Calculated properties

an O vacancy with added H near the interface of amorphous La2O3 on amorphous SiO2, 2.4 Å into the amorphous La2O3 from interface 1 | r²SCAN (remark: one site in one model; a lower electronic state wasn't relaxed; includes a wider rearrangement of the stack; not checked against measurements) | H dissociation energy to interstitial H 5.5 Å into a-La2O3, EF at the CBM of a-La2O3 -0.08 eV